[r2SCAN+D4] rock-salt RbBr: calculated band gap = 4.89 eV [experiment: band gap 7.4 eV (rocksalt)]
[r2SCAN] Si6C5Ge (space group Cm), S atom occupying a C lattice site (site 3 of 5), 1 in every 15 substituted: density of states within about 0.4 eV of the Fermi level = 0.116 states/eV per atom
[LAK] ZrSn3Se8 (space group P-3m1), two-dimensional crystal, 1 monolayer: electron affinity = 5.62 eV
[PBEsol] TiNbGe2 (space group Cmmm): density of states within about 0.2 eV of the Fermi level = 0.533 states/eV per atom
[MACE-MPA-0+D3(BJ) (machine-learned potential)] Mo4Se7S (space group R3m): formation energy = -0.74 eV/atom
[r2SCAN] MgHg2Zn3S6 (space group Cm), Ga atom occupying a Zn lattice site (site 3 of 3), 1 in every 6 substituted: substitution energy = 1.31 eV
[PBE] HfPtGe2 (space group Pmn21): lattice constant a = 3.856 Å, lattice constant b = 5.853 Å, lattice constant c = 6.482 Å, density = 11.78 g/cm³, mean distance to the nearest neighbour = 2.647 Å, shortest distance between two atoms = 2.606 Å
[PBE+D3(BJ)] ScSbSe2Te (space group R3m), two-dimensional crystal, 1 monolayer: formation energy = -0.82 eV/atom
[PET-OMat-S (machine-learned potential)] FeCo4 (space group C2/m): lowest optical phonon at the zone centre (negative if imaginary) = 136.1 cm⁻¹
[r2SCAN+D3(BJ)] BiTeCl (space group P63mc), two-dimensional crystal, 1 monolayer: cleavage energy = 0.26 J/m2
[PBE] (010) VCoSi surface (space group Pnma), 3.6 Å thick: work function = 4.61 eV
[HSE06@PBE] PbSnO2 (space group P4mm), two-dimensional crystal, 2L (remark: doubtful): ionization potential = 3.67 eV
[optB88-vdW] cubic InAs (space group F-43m), neutral As-on-In antisite defect, As-rich environment, 32 atoms per supercell (remark: doubtful: it includes the strain energy of another functional's geometry): formation energy = 1.16 eV
[PBE] In2GaAs3 (space group Cm), neutral Ga-on-As antisite defect (next to 2 Ga and 2 In), biaxial ε∥ = -1% on (001), 30 atoms/cell: mean outward shift of the defect site's first shell of neighbours = -0.010 Å, largest shift of a host atom = 0.072 Å
[PET-OMat-S (machine-learned potential)] Ga2AlP3 (space group Imm2), (010) surface, 5.8 Å film: surface energy = 0.78 J/m2
[PBEsol] AgCd, (11-20)-cut slab, thickness t ≈ 8 Å: lattice constant a = 4.673 Å, lattice constant b = 5.202 Å, mean distance to the nearest neighbour = 2.831 Å, height between the outermost atoms = 6.119 Å